{"formula": "Cd–La pair (neutral atoms, isolated)", "case": "head-on impact, CM-frame energies, lowest electronic state obtained", "xc": "scalar-relativistic LDA", "remark": "not checked against measurements", "distance of closest approach (at 1 eV) [Å]": 2.317, "distance of closest approach (at 3 eV) [Å]": 2.131, "distance of closest approach (at 10 eV) [Å]": 1.846, "distance of closest approach (at 30 eV) [Å]": 1.550, "distance of closest approach (at 100 eV) [Å]": 1.236, "distance of closest approach (at 300 eV) [Å]": 0.985}
{"formula": "an adlayer of atomic N on Al-terminated θ-CuAl2(001)", "case": "1.46 nm² cell", "xc": "rev-vdW-DF2", "remark": "the surface itself rearranges", "work function (10.9 per nm²) [eV]": 3.91, "mean Bader charge per adsorbate (10.9 per nm²) [e]": -2.26, "work function (13.7 per nm²) [eV]": 4.19, "mean Bader charge per adsorbate (13.7 per nm²) [e]": -2.26}
{"formula": "Al7BN8", "sg": "Cm", "case": "antimony atom occupying an aluminum lattice site, ordered alloy, 4b site with 4 N nearest neighbors at an average distance of 1.90 Å, under the growth conditions most favorable for the defect, Δμ_Sb = 0 eV and Δμ_Al = -2.23 eV relative to the elemental phases", "xc": "r2SCAN with HSE06 band edges", "remark": "the host itself is unstable; the chemical potentials are unsure; the defect may not keep this charge in a larger cell; an unsure finite-size correction; not checked against measurements", "formation energy with Fermi level at valence band top (charge -4) [eV]": 24.05}
{"formula": "methylated amorphous SiO2 (a model of SiOCH), with 2.8 Si-CH3 and 1.4 OH per nm²", "case": "reaction Ru(tmm)(CO)3 → Ru(tmm)(CO)2* + CO (Ru(tmm)(CO)3 = tricarbonyl(trimethylenemethane)ruthenium) at a full inhibitor layer of pivalic acid (bound by tBuCOOH + OH* → C5H9O2* + H2O; 0.7 per nm²), 1.45 nm² cell", "xc": "r2SCAN+rVV10", "remark": "not checked against measurements; one patch of a glass that a learned potential made; the slab may have a lower form", "reaction energy (from the separated reactants to the separated products) [eV]": 1.35}
{"formula": "amorphous Al2O3 with 7.2 OH/nm²", "case": "reaction O-[C3H9Si]* + WCl5 → O-WCl4* + [C3H9Si]Cl at a full inhibitor layer of (dimethylamino)trimethylsilane (bound by SiMe3(NMe2) + H* → SiC3H9* + C2H7N; 2.7 per nm²), less one molecule per cell,, A = 1.11 nm² per cell", "xc": "r2SCAN+rVV10", "remark": "not checked against measurements; one patch of a glass that a learned potential made; the slab has a lower form", "transition-state energy (relative to the separated reactants) [eV]": 0.01, "activation barrier (from the adsorbed state) [eV]": 1.61, "reaction energy (from the separated reactants to the adsorbed products) [eV]": -1.65, "reaction energy (from the separated reactants to the separated products) [eV]": -1.22}
{"formula": "ScCl3 + Al(CH3)3 → Sc(CH3)Cl2 + Al(CH3)2Cl (gas-phase ligand exchange)", "xc": "PW6B95-D3(BJ)//ωB97X-D3(BJ)", "remark": "not checked against measurements", "reaction enthalpy at 298 K [kJ/mol]": 44.9}
{"formula": "a-InGaZnO (In:Ga:Zn = 2:1:1) with one O atom replaced by N", "case": "O site with d(O–Ga) = 1.87 Å and d(O–In) = 2.10, 2.25 Å in the defect-free cell", "xc": "DD-PBE0", "remark": "a learned potential made the glass; not checked against measurements, and a related check on crystals missed; a single hole may be bound too weakly; one site in one model", "effective correlation energy U [eV]": -0.17}
{"formula": "HfO2/SiO2 on Si0.75Ge0.25(001) strained to Si", "case": "O atom (bonded to 2 Si at 1.64 Å with an angle of 147°; 1.6 Å from the defect's centre; at the Si0.75Ge0.25/SiO2 interface at the channel's lower face) at a Si dangling bond (backed by two Ge and one O) (charge 0; spin moment 1 μB; 0.4 Å into the Si0.75Ge0.25 from the Si0.75Ge0.25/SiO2 interface at the channel's lower face) in a stack", "xc": "r2SCAN ΔSCF on HSE06 geometries", "remark": "atoms' shifts narrowly missed their lab check; one small model of the interface; the alloy is an ordered stand-in; the mean of any spin-split line", "core-level O 1s binding-energy shift (relative to the mean line inside the amorphous SiO2 on the channel's upper face without the defect) [eV]": -1.29}
{"formula": "OH⁺ + GaCl2 + 2e⁻ fragmentation channel of gas-phase GaCl2(OH) under electron impact", "xc": "PBE0-D3(BJ)//ωB97X-D3(BJ)", "remark": "not checked against measurements", "thermochemical threshold energy at 0 K [eV]": 17.01}
{"formula": "baddeleyite-type HfO2", "case": "carbon atom occupying an oxygen lattice site, O site with 3 Hf ligands, mean bond length 2.08 Å, net spin moment 1 μB when the charge is +1 and 0 μB when it is 0, metastable geometry at charge 0", "xc": "HISS", "remark": "it has rearranged away from the named sites; one charge is never the lowest (negative U); the carrier changes its orbital on the way; the host also self-traps holes; such barriers missed their lab check, and real ones can be far lower", "Marcus capture barrier (hole capture at charge 0) [eV]": 1.14}
{"formula": "NbAl3", "sg": "I4/mmm", "case": "bound O–vacancy pair, with the vacancy on the Al site,, energetically preferred Al site, 4 Al and 1 Nb in the coordination shell of O", "xc": "PBEsol on rescaled r2SCAN geometries", "remark": "not checked against measurements; includes the vacancy's move to another kind of site", "binding energy of interstitial O to the vacancy (positive if they attract, without zero-point energy) [eV]": 0.58, "binding energy of interstitial O to the vacancy (positive if they attract, with zero-point energy from r2SCAN) [eV]": 0.56}
{"formula": "RhAl", "sg": "Pm-3m", "case": "silicon atom occupying a rhodium lattice site", "xc": "LAK + defect scattering theory", "remark": "not checked against measurements", "residual resistivity in the dilute limit [μΩ cm per at.%]": 42.0}